DFT results

Q: What does the relaxation of a second structure type (r2SCAN) give for AuMgSb [F$\bar{4}$3m]?
A: The theoretical change of the functional's gap to the ZrBeSi-type form is 0.00 eV and the change of volume to the ZrBeSi-type form is -4.5 %.

Task: estimate the the relaxation of a second structure type (r2SCAN) result for CuLiTe [F$\bar{4}$3m].
Answer: theoretical change of the functional's gap to the ZrBeSi-type form -0.33 eV and change of volume to the ZrBeSi-type form 9.5 %